At the DFT-HSE06 level, rhombohedral LaWN₃ (temperature: 300) shows a lattice thermal conductivity in its best direction at 300 K by the Boltzmann equation in HSE06 of 7.72 W/(m K), a mean lattice thermal conductivity with one isotope of each element at 300 K by the Boltzmann equation in HSE06 of 7.38 W/(m K), a share of the heat-carrying phonons' scattering that is by four-phonon collisions at 300 K by the Boltzmann equation in HSE06 of 5.6 %, a free path beyond which half of the heat is carried at 300 K by the Boltzmann equation in HSE06 of 15.9 nm, a lattice thermal conductivity along a at 300 K by the Boltzmann equation in HSE06 of 7.72 W/(m K) and a lattice thermal conductivity along b at 300 K by the Boltzmann equation in HSE06 of 7.72 W/(m K).
According to G0W0 with spin-orbit coupling, Cd₃TeSe₂ in P3m1 has a calculated band gap of 0.96 eV.